Ba2SiTe4 (P21/m, monoclinic), Sr atom occupying a Ba lattice site (Sr_Ba) (site 2 of 2), 1/8 substitution; r²SCAN; unit-cell edge length a 7.599 Å; lattice parameter b 7.663 Å; unit-cell edge length c 9.602 Å; mean dopant-site bond length (CN = 6) 3.503 Å; change in cell volume per atom -0.923 %
Pb2Sn3HgTe6 (P-1, triclinic), Sb atom occupying a Pb lattice site (Sb_Pb), 1/6 substitution; r²SCAN+rVV10; near-Fermi-level density of states (DOS, window half-width ≈ 0.4 eV) 0.232 states/eV per atom